First-principles data

## BaSrPI (R3m, #160), (11-20) surface, 9.2 Å slab
HSE06@PBE results
calculated band gap: 1.97 eV